Computed values

Ba2NiPtO6 (P21/m) by r²SCAN+U, for its lowest face -> E_surf 0.60 J/m², ionization potential of the surface 3.82 eV